Relaxed structures from a DFT study of interstitial O near the interface of Al2O3 on Al0.25Ga0.75N(0001)

They can include metastable forms and reference structures, such as a clean host or a free molecule. Learned potentials proposed many of the starting structures, and made any amorphous part.

A periodic cell (Al71Ga56H4N75O80, charge +1, net moment 1 μB), relaxed in r2SCAN:
286
Lattice="11.4785 0 0 -0.4415 11.47 0 -0.3357 -0.4538 23.5157" pbc="T T T"
N 3.485 0.886 0.02
N 5.572 3.179 0.034
N 2.523 4.001 0.131
N 10.944 4.794 0.124
N 7.837 5.493 0.063
N 0.794 10.094 0.07
N 0.35 1.683 0.201
N 8.717 2.397 0.155
N 4.706 6.289 0.207
N 6.911 8.589 0.184
N 6.53 0.164 0.315
N 1.728 7.081 0.279
N 10.035 7.841 0.325
N 3.938 9.325 0.252
N 9.108 10.918 0.341
Al 5.169 1.458 0.73
Ga 2.175 2.179 0.732
Ga 7.344 3.719 0.693
Ga 10.469 3.004 0.758
Ga 4.317 4.463 0.775
Ga 1.215 5.256 0.815
Ga 9.564 6 0.816
Ga 6.534 6.761 0.787
Ga 2.56 10.624 0.768
Ga 10.951 11.342 0.816
Al 8.276 0.719 0.886
Al 3.478 7.573 0.851
Ga 0.348 8.353 0.857
Ga 8.659 9.087 0.906
Al 5.657 9.837 0.859
N 5.166 1.399 2.671
N 2.148 2.173 2.704
N 10.51 2.974 2.708
N 7.392 3.731 2.688
N 4.311 4.494 2.73
N 6.517 6.802 2.738
N 3.392 7.564 2.736
N 5.654 9.897 2.745
N 2.547 10.673 2.725
N 8.234 0.688 2.762
N 1.234 5.309 2.763
N 9.605 6.018 2.766
N 0.388 8.311 2.796
N 8.719 9.094 2.819
N 10.944 11.377 2.755
Al 6.497 0.189 3.34
Al 3.439 0.938 3.338
Ga 5.634 3.198 3.323
Ga 2.543 3.98 3.346
Ga 3.865 9.369 3.35
Ga 0.361 1.704 3.357
Ga 8.729 2.48 3.355
Ga 10.944 4.751 3.382
Ga 7.826 5.506 3.361
Ga 4.747 6.288 3.355
Al 1.678 7.05 3.378
Ga 10.064 7.811 3.385
Ga 6.945 8.585 3.407
Ga 0.804 10.12 3.399
Ga 9.158 10.897 3.393
N 6.52 0.189 5.241
N 3.406 0.906 5.255
N 0.314 1.732 5.315
N 8.783 2.486 5.314
N 5.645 3.223 5.28
N 2.544 3.985 5.3
N 10.927 4.715 5.342
N 7.81 5.554 5.314
N 4.795 6.324 5.312
N 1.665 7.045 5.276
N 10.034 7.847 5.335
N 3.839 9.397 5.301
N 0.826 10.136 5.346
N 9.171 10.85 5.346
N 6.988 8.573 5.358
Ga 8.284 0.691 5.922
Ga 5.176 1.44 5.902
Ga 2.101 2.199 5.943
Al 10.505 2.968 5.945
Ga 7.415 3.742 5.915
Ga 4.321 4.516 5.889
Ga 1.223 5.264 5.946
Ga 9.606 6.034 5.918
Al 6.53 6.817 5.907
Ga 3.429 7.591 5.913
Ga 0.348 8.336 5.933
Al 8.735 9.097 5.925
Ga 5.632 9.881 5.912
Al 2.553 10.643 5.925
Ga 11.389 -0.071 5.957
N 4.276 4.511 7.832
N 6.538 6.825 7.796
N 8.76 9.115 7.822
N 2.574 10.624 7.828
N -0.052 -0.035 7.918
N 8.29 0.724 7.884
N 5.167 1.462 7.855
N 2.068 2.239 7.924
N 10.505 2.919 7.858
N 7.443 3.714 7.87
N 1.257 5.239 7.926
N 9.622 6.025 7.864
N 3.437 7.639 7.87
N 0.354 8.329 7.885
N 5.589 9.896 7.862
Ga 5.634 3.25 8.439
Ga 4.763 6.314 8.407
Ga 6.967 8.639 8.426
Ga 6.509 0.212 8.501
Ga 3.408 0.938 8.514
Al 0.34 1.706 8.534
Al 8.756 2.467 8.458
Al 2.579 3.982 8.47
Ga 10.915 4.732 8.496
Ga 7.841 5.537 8.457
Ga 1.685 7.066 8.498
Ga 10.062 7.809 8.491
Al 3.862 9.394 8.466
Ga 0.815 10.111 8.525
Ga 9.199 10.904 8.489
N 8.789 2.494 10.345
N 4.775 6.3 10.332
N 5.611 3.294 10.378
N 2.658 3.995 10.381
N 7.813 5.556 10.412
N 10.067 7.779 10.445
N 6.948 8.729 10.361
N 3.865 9.432 10.367
N 9.225 10.91 10.441
N 6.475 0.233 10.471
N 3.39 0.909 10.494
N 0.318 1.706 10.49
N 10.887 4.715 10.478
N 1.701 7.045 10.483
N 0.859 10.064 10.497
Ga 7.41 3.733 10.918
Ga 1.246 5.213 10.88
Ga 6.512 6.896 10.933
Al 10.469 2.949 11.042
Al 4.383 4.58 10.975
Ga 3.503 7.617 10.96
Ga 8.758 9.134 10.976
Al 5.604 9.938 10.979
Ga 8.293 0.713 11.054
Ga 5.146 1.545 11.056
Ga 2.103 2.245 11.054
Ga 9.547 6.023 11.132
Ga 0.347 8.274 11.118
Al 2.564 10.617 11.106
Ga -0.047 -0.152 11.157
H 8.35 0.754 12.592
O 4.681 4.779 12.739
O 1.201 5.002 12.722
O 6.619 7.435 12.692
O 5.328 9.941 12.726
O 7.355 3.36 12.751
O 3.879 7.496 12.781
O 9.105 8.999 12.812
O 4.8 2.061 12.883
O 10.431 2.984 12.879
O 2.593 10.784 12.908
O 1.911 2.43 12.992
O 9.007 6.126 12.98
O 0.232 7.897 13.048
O -0.223 10.781 12.975
Al 8.19 7.687 13.521
Al 5.33 8.34 13.64
Al 8.771 2.808 13.729
Al 0.559 3.549 13.653
Al 5.743 3.475 13.691
Al 3.934 6.036 13.779
Al 0.85 6.392 13.764
Al 4.152 10.737 13.849
Al 10.631 9.269 13.883
Al 3.376 2.191 13.978
Al 1.176 11.193 14.171
O 6.538 5.374 14.362
O 8.732 1.253 14.639
O -0.333 5.352 14.589
Al 9.411 5.685 14.705
O 2.392 6.203 14.683
O 5.568 0.338 14.85
O 6.958 8.571 14.761
O 4.164 3.571 14.863
O 5.092 6.782 14.93
O 4.237 9.271 14.87
O 3.138 0.701 14.979
O 8.959 3.976 15.014
O 9.501 7.537 14.994
O 0.471 0.815 15.058
O 6.714 2.796 15.11
O 0.758 9.68 15.103
O 9.517 10.171 15.107
Al 10.209 0.43 15.26
Al 7.075 1.01 15.442
O 0.856 3.358 15.402
O 7.339 5.773 15.5
Al 8.056 9.518 15.839
Al 6.462 7.375 16.078
Al 7.494 3.945 16.254
Al -0.135 4.702 16.325
Al 4.537 0.756 16.369
O 7.308 10.966 16.432
Al 2.281 6.35 16.461
Al 0.576 1.918 16.559
Al 4.333 3.871 16.606
Al 3.96 9.053 16.57
O 2.456 8.103 16.735
O 10.343 1.239 16.794
O 9.62 5.643 16.753
Al 0.949 9.144 16.763
O 0.651 6.136 16.897
Al 9.641 7.42 16.922
O 7.944 8.098 16.969
O 6.179 1.299 17.059
O 3.828 2.264 17.139
O 5.941 4.375 17.246
O 5.241 7.968 17.239
O 3.241 5.125 17.286
O 10.759 8.78 17.267
O 3.926 10.67 17.309
O -0.214 3.385 17.549
O 8.506 3.628 17.693
Al 7.187 0.254 17.955
O 1.523 1.317 17.993
Al 9.648 2.331 17.974
O 1.533 9.809 18.353
Al 9.066 5.209 18.567
O 8.507 1.077 18.669
Al 3.268 2.227 18.822
O 9.714 7.061 18.811
Al 5.028 7.583 18.98
Al 10.278 9.217 18.96
Al 1.518 -0.082 19.111
Al 5.877 4.532 19.087
O 5.897 10.682 19.097
O 2.099 3.587 19.2
O 8.671 9.986 19.185
Al 4.08 10.573 19.239
O -0.637 10.916 19.186
Al 0.281 3.357 19.348
Al 2.915 5.213 19.261
O 4.636 5.908 19.288
O 1.68 6.554 19.344
O 3.708 8.738 19.264
O 3.39 0.521 19.481
O 10.582 2.037 19.502
O 4.773 3.179 19.537
O 10.64 4.823 19.469
Al 1.914 8.364 19.52
Al 9.852 0.375 19.597
O 7.525 5.101 19.567
Al -0.195 6.551 19.675
Al 7.105 9.581 19.733
O 6.485 7.992 19.796
O 0.09 8.4 19.922
O 1.569 -0.345 21.024
O 6.705 1.988 21.214
O 0.542 3.533 21.222
O 3.033 5.034 21.176
O 3.97 10.522 21.198
O 9.28 0.509 21.305
O 2.018 8.585 21.34
O 3.388 2.2 21.433
Al 5.214 2.84 21.436
O 5.783 4.677 21.402
O 10.796 6.271 21.439
O 8.929 3.756 21.47
Al 7.585 5.037 21.524
O 7.233 9.656 21.497
Al 3.169 0.374 21.564
O 8.01 6.835 21.595
O 4.801 7.551 21.578
O 10.018 9.191 21.618
Al 0.458 9.523 21.648
Al 10.583 4.455 21.737
Al 8.32 2.029 21.779
Al 2.229 3.552 21.772
Al 6.611 7.978 21.764
Al 4.456 5.804 21.863
Al 3.644 8.914 21.907
Al 9.621 7.449 22.016
Al 8.737 10.38 22.045
H 0.009 1.206 22.695
H 6.222 -0.306 22.804
H 1.357 6.648 22.773

A periodic cell (Al71Ga56H4N75O80, charge +2), relaxed in r2SCAN:
286
Lattice="11.4785 0 0 -0.4415 11.47 0 -0.3357 -0.4538 23.5157" pbc="T T T"
N 3.477 0.891 0.021
N 5.569 3.181 0.055
N 2.52 4.004 0.126
N 10.937 4.798 0.115
N 7.833 5.496 0.079
N 0.789 10.098 0.072
N 0.342 1.688 0.201
N 8.709 2.403 0.162
N 4.702 6.293 0.21
N 6.909 8.592 0.192
N 3.933 9.332 0.249
N 6.524 0.167 0.318
N 1.722 7.086 0.278
N 10.03 7.845 0.331
N 9.102 10.923 0.344
Al 5.161 1.458 0.727
Ga 2.17 2.183 0.723
Ga 7.336 3.723 0.691
Ga 10.463 3.012 0.75
Ga 4.308 4.472 0.766
Ga 1.207 5.262 0.801
Ga 9.56 6.006 0.81
Ga 6.527 6.768 0.783
Al 3.474 7.581 0.842
Ga 2.554 10.628 0.758
Ga 10.946 11.345 0.811
Al 8.268 0.721 0.885
Ga 0.343 8.36 0.853
Ga 8.654 9.093 0.902
Al 5.649 9.841 0.853
N 5.162 1.398 2.676
N 2.143 2.175 2.701
N 10.505 2.976 2.709
N 7.389 3.732 2.697
N 4.308 4.495 2.728
N 6.517 6.802 2.741
N 3.39 7.564 2.732
N 5.652 9.896 2.745
N 2.544 10.673 2.723
N 8.231 0.689 2.766
N 1.231 5.31 2.756
N 9.605 6.019 2.769
N 0.385 8.313 2.797
N 8.717 9.094 2.822
N 10.941 11.379 2.755
Al 6.493 0.188 3.339
Al 3.435 0.937 3.335
Ga 5.626 3.194 3.319
Ga 2.537 3.978 3.34
Ga 4.743 6.289 3.349
Ga 3.861 9.37 3.345
Ga 0.359 1.704 3.355
Ga 8.728 2.478 3.356
Ga 10.945 4.751 3.381
Ga 7.825 5.507 3.359
Al 1.676 7.051 3.374
Ga 10.064 7.813 3.383
Ga 6.942 8.587 3.403
Ga 0.803 10.122 3.396
Ga 9.158 10.899 3.39
N 6.518 0.188 5.241
N 3.405 0.906 5.253
N 0.313 1.73 5.313
N 8.782 2.485 5.316
N 5.645 3.222 5.279
N 2.543 3.984 5.293
N 10.927 4.715 5.341
N 7.811 5.552 5.314
N 4.793 6.322 5.306
N 1.663 7.044 5.273
N 10.033 7.846 5.337
N 3.838 9.396 5.299
N 0.824 10.135 5.344
N 9.171 10.849 5.345
N 6.986 8.572 5.356
Ga 8.281 0.69 5.919
Ga 5.172 1.439 5.901
Ga 2.1 2.199 5.946
Al 10.506 2.967 5.948
Ga 7.413 3.743 5.917
Ga 4.317 4.519 5.888
Ga 1.222 5.266 5.949
Ga 9.604 6.035 5.922
Al 6.526 6.818 5.906
Ga 3.426 7.592 5.913
Ga 0.347 8.337 5.936
Al 8.73 9.098 5.925
Ga 5.629 9.88 5.91
Al 2.55 10.644 5.927
Ga 11.387 -0.071 5.957
N 4.278 4.506 7.826
N 6.538 6.819 7.795
N 8.76 9.109 7.827
N 2.575 10.62 7.827
N -0.05 -0.041 7.92
N 8.294 0.715 7.881
N 5.172 1.457 7.851
N 2.071 2.234 7.92
N 10.51 2.914 7.857
N 7.448 3.709 7.87
N 1.257 5.235 7.92
N 9.621 6.021 7.865
N 3.439 7.632 7.862
N 0.356 8.325 7.883
N 5.593 9.89 7.861
Ga 5.635 3.247 8.445
Ga 4.763 6.307 8.415
Ga 6.966 8.629 8.437
Ga 6.508 0.207 8.497
Ga 3.412 0.934 8.521
Al 0.347 1.702 8.544
Al 8.762 2.461 8.454
Al 2.581 3.976 8.474
Ga 10.916 4.728 8.504
Ga 7.84 5.532 8.47
Ga 1.688 7.06 8.503
Ga 10.067 7.803 8.5
Al 3.863 9.387 8.469
Ga 0.818 10.105 8.533
Ga 9.203 10.898 8.486
N 8.797 2.474 10.34
N 4.774 6.295 10.331
N 5.615 3.293 10.373
N 2.66 3.989 10.377
N 7.811 5.549 10.419
N 10.071 7.773 10.444
N 6.948 8.723 10.366
N 3.867 9.426 10.361
N 9.234 10.899 10.444
N 6.48 0.229 10.467
N 3.399 0.907 10.49
N 0.325 1.696 10.494
N 10.884 4.708 10.473
N 1.701 7.038 10.474
N 0.859 10.056 10.495
Ga 7.415 3.721 10.923
Ga 1.247 5.207 10.882
Ga 8.29 0.706 11.024
Al 10.477 2.941 11.049
Al 4.381 4.575 10.993
Ga 6.502 6.886 10.964
Ga 3.501 7.613 10.975
Ga 8.755 9.122 10.99
Al 5.597 9.931 11
Ga 5.149 1.551 11.075
Ga 2.111 2.241 11.069
Ga 9.546 6.02 11.149
Ga 0.351 8.268 11.134
Al 2.567 10.613 11.103
Ga -0.037 -0.16 11.179
H 8.373 0.642 12.585
O 7.386 3.261 12.724
O 4.676 4.777 12.741
O 1.183 4.991 12.71
O 6.585 7.463 12.702
O 5.298 9.976 12.733
O 3.863 7.506 12.779
O 9.095 8.989 12.811
O 4.828 2.065 12.882
O 10.44 2.971 12.875
O 2.566 10.791 12.886
O 1.929 2.432 12.996
O 8.995 6.137 12.972
O 0.238 7.882 13.039
O -0.242 10.765 12.986
Al 8.155 7.693 13.535
Al 0.563 3.546 13.653
Al 5.803 3.516 13.733
Al 5.279 8.378 13.687
Al 8.786 2.807 13.754
Al 4.005 6.063 13.814
Al 0.872 6.381 13.764
Al 10.619 9.228 13.911
Al 4.122 10.812 13.857
Al 3.407 2.196 13.973
Al 1.179 11.166 14.168
O 6.555 5.257 14.268
O 8.758 1.2 14.564
O -0.333 5.366 14.583
Al 9.402 5.691 14.697
O 2.409 6.167 14.67
O 6.955 8.6 14.759
O 5.6 0.36 14.854
O 3.183 0.673 14.942
O 4.206 3.548 14.873
O 4.181 9.359 14.866
O 9.016 3.968 15.027
O 5.015 6.933 14.971
O 9.516 7.549 14.98
O 0.498 0.792 15.077
O 6.798 2.772 15.116
O 0.754 9.65 15.098
O 9.519 10.155 15.122
Al 10.23 0.409 15.246
O 0.847 3.354 15.399
O 7.328 5.755 15.424
Al 7.105 1.002 15.451
Al 8.046 9.515 15.853
Al 6.425 7.351 16.039
Al 7.518 3.983 16.231
Al -0.14 4.711 16.314
Al 4.565 0.75 16.372
Al 2.303 6.343 16.442
O 7.333 10.982 16.449
Al 0.57 1.927 16.556
Al 4.343 3.866 16.607
Al 3.971 9.051 16.553
O 2.471 8.094 16.742
O 10.321 1.271 16.76
O 9.624 5.652 16.754
Al 0.959 9.122 16.761
O 0.672 6.13 16.891
Al 9.634 7.425 16.915
O 7.938 8.077 16.955
O 6.185 1.305 17.07
O 3.828 2.256 17.13
O 5.949 4.388 17.23
O 3.248 5.116 17.295
O 5.268 8.011 17.263
O 10.764 8.772 17.27
O 3.932 10.669 17.322
O -0.212 3.399 17.554
O 8.503 3.647 17.695
Al 7.189 0.263 17.967
O 1.522 1.328 17.996
Al 9.642 2.345 17.97
O 1.533 9.805 18.353
Al 9.064 5.219 18.566
O 8.508 1.09 18.68
Al 3.246 2.22 18.798
O 9.714 7.059 18.818
Al 5.034 7.595 18.977
Al 10.279 9.224 18.952
Al 1.517 -0.083 19.105
Al 5.878 4.543 19.055
O 5.9 10.692 19.112
O 2.1 3.587 19.216
Al 2.914 5.22 19.25
O 8.673 9.989 19.201
Al 4.081 10.575 19.231
O -0.64 10.924 19.174
Al 0.28 3.358 19.345
O 4.639 5.916 19.295
O 3.71 8.739 19.299
O 1.672 6.556 19.353
O 3.383 0.525 19.488
O 10.583 2.04 19.497
O 4.777 3.187 19.526
O 10.629 4.82 19.5
Al 1.914 8.365 19.523
Al 9.853 0.383 19.599
O 7.517 5.107 19.572
Al -0.196 6.558 19.679
Al 7.103 9.585 19.739
O 6.484 7.995 19.817
O 0.084 8.412 19.932
O 1.561 -0.342 21.025
O 6.686 1.979 21.241
O 0.535 3.526 21.228
O 3.03 5.04 21.177
O 3.97 10.534 21.206
O 9.28 0.519 21.312
O 2.01 8.585 21.349
O 3.395 2.207 21.443
Al 5.198 2.851 21.393
O 5.777 4.673 21.424
O 10.797 6.283 21.449
O 8.913 3.758 21.476
Al 7.574 5.041 21.505
O 7.229 9.662 21.507
Al 3.166 0.378 21.551
O 8.005 6.832 21.61
O 4.801 7.553 21.598
O 10.013 9.196 21.633
Al 0.452 9.524 21.638
Al 10.575 4.461 21.704
Al 8.313 2.031 21.776
Al 2.225 3.556 21.755
Al 6.607 7.982 21.76
Al 4.452 5.809 21.856
Al 3.642 8.919 21.893
Al 9.617 7.456 22.015
Al 8.734 10.386 22.043
H 0.001 1.213 22.695
H 6.214 -0.301 22.806
H 1.35 6.658 22.772

A periodic cell (Al71Ga56H4N75O80, charge +1, net moment 1 μB), relaxed in r2SCAN:
286
Lattice="11.4785 0 0 -0.4415 11.47 0 -0.3357 -0.4538 23.5157" pbc="T T T"
N 3.49 0.888 0.024
N 5.576 3.18 0.045
N 2.529 4.002 0.133
N 10.945 4.798 0.122
N 7.839 5.496 0.07
N 0.802 10.094 0.067
N 0.355 1.685 0.201
N 8.718 2.399 0.153
N 4.71 6.29 0.21
N 6.918 8.595 0.194
N 6.534 0.164 0.321
N 1.731 7.082 0.284
N 10.037 7.849 0.335
N 3.947 9.329 0.261
N 9.113 10.924 0.34
Al 5.174 1.459 0.728
Ga 2.18 2.181 0.726
Ga 10.47 3.007 0.745
Ga 7.347 3.721 0.687
Ga 4.322 4.465 0.772
Ga 1.216 5.256 0.808
Ga 9.564 6.005 0.809
Ga 6.537 6.766 0.783
Al 3.484 7.575 0.845
Ga 2.564 10.624 0.761
Ga 10.956 11.341 0.808
Al 8.279 0.721 0.883
Ga 0.351 8.357 0.852
Ga 8.662 9.096 0.905
Al 5.662 9.838 0.865
N 5.166 1.394 2.675
N 2.146 2.172 2.71
N 10.504 2.97 2.701
N 7.391 3.729 2.691
N 4.308 4.492 2.738
N 6.514 6.802 2.74
N 3.391 7.564 2.733
N 2.545 10.67 2.725
N 8.232 0.685 2.765
N 1.229 5.308 2.767
N 9.597 6.02 2.764
N 0.383 8.315 2.793
N 8.714 9.095 2.823
N 5.652 9.895 2.754
N 10.941 11.374 2.752
Al 6.495 0.185 3.342
Al 3.44 0.931 3.33
Ga 0.352 1.7 3.343
Ga 5.635 3.192 3.314
Ga 2.539 3.979 3.342
Ga 4.744 6.29 3.345
Ga 3.861 9.367 3.347
Ga 8.726 2.477 3.351
Ga 10.929 4.748 3.362
Ga 7.819 5.505 3.356
Al 1.674 7.058 3.362
Ga 10.059 7.812 3.377
Ga 6.943 8.582 3.407
Ga 0.801 10.121 3.395
Ga 9.156 10.895 3.391
N 6.512 0.18 5.247
N 3.405 0.892 5.253
N 0.298 1.724 5.307
N 8.776 2.476 5.317
N 5.644 3.21 5.28
N 2.531 3.985 5.319
N 10.894 4.708 5.323
N 7.792 5.548 5.314
N 4.785 6.322 5.309
N 1.654 7.061 5.258
N 10.022 7.844 5.332
N 3.831 9.387 5.305
N 0.817 10.138 5.347
N 9.164 10.842 5.349
N 6.978 8.564 5.363
Ga 8.276 0.681 5.923
Ga 5.172 1.429 5.903
Ga 2.086 2.17 5.901
Al 10.495 2.961 5.939
Ga 7.414 3.735 5.914
Ga 4.335 4.513 5.858
Ga 1.176 5.29 5.883
Ga 9.582 6.036 5.909
Al 6.517 6.811 5.912
Ga 3.419 7.582 5.91
Ga 0.33 8.341 5.927
Al 8.723 9.091 5.927
Ga 5.623 9.869 5.914
Al 2.544 10.63 5.926
Ga 11.377 -0.077 5.96
N 4.279 4.491 7.819
N 1.186 5.274 7.847
N 6.511 6.81 7.808
N 8.74 9.105 7.828
N 2.563 10.607 7.835
N -0.065 -0.036 7.929
N 8.279 0.705 7.887
N 5.156 1.446 7.864
N 2.056 2.216 7.899
N 10.501 2.908 7.862
N 7.444 3.7 7.874
N 9.585 6.028 7.858
N 3.421 7.614 7.874
N 0.328 8.335 7.882
N 5.573 9.876 7.867
Al 2.521 4.004 8.197
Ga 5.639 3.23 8.439
Ga 4.742 6.291 8.422
Ga 6.952 8.623 8.438
Ga 6.5 0.187 8.505
Ga 3.396 0.923 8.508
Al 0.338 1.7 8.542
Al 8.751 2.441 8.46
Ga 10.865 4.733 8.475
Ga 7.818 5.527 8.47
Ga 1.656 7.072 8.481
Ga 10.04 7.804 8.502
Al 3.851 9.369 8.473
Ga 0.797 10.107 8.533
Ga 9.187 10.887 8.497
N 2.27 4.243 10.055
N 8.813 2.432 10.348
N 5.702 3.238 10.381
N 7.766 5.538 10.428
N 4.752 6.249 10.356
N 6.929 8.706 10.378
N 3.857 9.376 10.374
N 9.21 10.879 10.449
N 6.464 0.193 10.47
N 3.397 0.843 10.496
N 0.328 1.695 10.519
N 10.746 4.717 10.469
N 1.657 7.085 10.469
N 10.044 7.769 10.457
N 0.844 10.064 10.507
Ga 7.485 3.688 10.933
Ga 0.981 5.367 10.915
Ga 5.153 1.505 11.049
O 3.074 3.693 11.019
Ga 6.495 6.898 10.973
Ga 3.477 7.571 10.998
Ga 8.733 9.111 11.017
Al 5.586 9.904 11.009
Ga 8.279 0.669 11.081
Al 10.462 2.933 11.064
Al 4.683 4.574 11.123
Al 2.567 10.544 11.12
Ga -0.09 -0.213 11.208
Ga 9.466 6.043 11.186
Ga 0.307 8.3 11.16
Ga 2.059 1.936 11.275
H 8.317 0.651 12.614
O 1.194 4.974 12.691
O 6.596 7.38 12.737
O 5.31 9.929 12.746
O 7.385 3.311 12.764
O 4.952 4.806 12.849
O 3.886 7.458 12.793
O 9.08 8.953 12.835
O 4.739 2.043 12.86
O 10.429 2.969 12.883
O 2.577 10.777 12.906
O 8.985 6.108 13.022
O 0.25 7.851 13.046
O -0.248 10.717 13.008
O 1.854 2.349 13.09
Al 8.155 7.653 13.581
Al 5.757 3.354 13.681
Al 0.501 3.589 13.707
Al 5.325 8.325 13.725
Al 8.795 2.829 13.782
Al 4.053 6.035 13.842
Al 0.879 6.361 13.796
Al 4.15 10.772 13.874
Al 3.35 2.155 14.049
Al 10.581 9.159 13.985
Al 1.149 11.126 14.204
O 8.73 1.259 14.641
O -0.336 5.31 14.566
O 2.448 6.129 14.652
O 5.593 0.414 14.836
Al 9.354 5.699 14.804
O 6.985 8.577 14.776
O 4.176 3.536 14.863
O 4.246 9.327 14.888
O 3.166 0.63 14.993
O 5.12 6.816 14.958
O 9.64 7.592 14.989
O 0.481 0.77 15.109
O 6.739 2.899 15.123
O 9.057 3.948 15.07
O 0.759 9.609 15.119
O 9.496 10.18 15.145
Al 10.203 0.429 15.293
O 0.886 3.346 15.424
Al 7.093 1.073 15.476
O 7.541 5.852 15.53
Al 8.023 9.548 15.878
Al 6.539 7.243 16.041
Al 7.527 4.145 16.209
Al -0.097 4.74 16.343
Al 4.563 0.745 16.392
Al 2.386 6.35 16.425
O 7.299 11.015 16.453
Al 0.576 1.927 16.585
Al 4.37 3.861 16.614
Al 4.056 9.032 16.582
O 2.546 8.096 16.738
O 10.33 1.291 16.801
O 9.773 5.685 16.812
O 0.75 6.176 16.817
Al 1.009 9.092 16.781
Al 9.679 7.466 16.921
O 8.015 8.156 16.989
O 6.181 1.344 17.071
O 3.83 2.257 17.132
O 5.949 4.426 17.242
O 5.341 7.961 17.249
O 3.275 5.107 17.3
O 10.822 8.781 17.309
O 3.984 10.66 17.326
O -0.181 3.419 17.569
O 8.512 3.71 17.686
Al 7.185 0.297 17.979
O 1.54 1.325 18.012
Al 9.632 2.393 17.977
O 1.582 9.801 18.364
Al 9.091 5.254 18.576
O 8.508 1.124 18.681
Al 3.267 2.227 18.816
O 9.738 7.106 18.863
Al 5.078 7.584 18.966
Al 10.291 9.22 18.98
Al 1.54 -0.09 19.112
Al 5.897 4.549 19.072
O 5.918 10.71 19.122
O 2.114 3.593 19.219
O 8.692 10.023 19.21
Al 4.104 10.57 19.245
O -0.618 10.928 19.184
Al 2.932 5.22 19.258
O 4.652 5.92 19.311
O 1.685 6.56 19.348
O 3.751 8.731 19.279
Al 0.292 3.372 19.358
O 3.413 0.523 19.485
O 10.584 2.064 19.499
O 4.788 3.191 19.527
O 10.652 4.845 19.512
Al 1.953 8.364 19.534
Al 9.867 0.397 19.584
O 7.536 5.13 19.582
Al -0.176 6.578 19.713
Al 7.124 9.598 19.739
O 6.51 8.006 19.82
O 0.124 8.431 19.959
O 1.59 -0.35 21.026
O 6.708 1.986 21.219
O 0.55 3.533 21.234
O 3.04 5.043 21.182
O 3.99 10.528 21.209
O 9.301 0.527 21.304
O 3.403 2.205 21.436
Al 5.222 2.847 21.418
O 5.791 4.673 21.417
O 2.05 8.579 21.354
O 8.931 3.764 21.476
Al 7.589 5.046 21.519
O 10.819 6.292 21.472
O 7.241 9.673 21.508
Al 3.185 0.377 21.559
O 8.02 6.84 21.615
O 4.824 7.554 21.602
O 10.023 9.198 21.626
Al 0.476 9.515 21.635
Al 10.589 4.466 21.72
Al 8.328 2.034 21.771
Al 2.24 3.557 21.766
Al 6.626 7.99 21.766
Al 4.468 5.81 21.858
Al 3.671 8.917 21.912
Al 9.627 7.462 22.024
Al 8.75 10.396 22.038
H 0.017 1.208 22.695
H 6.226 -0.309 22.811
H 1.359 6.648 22.779
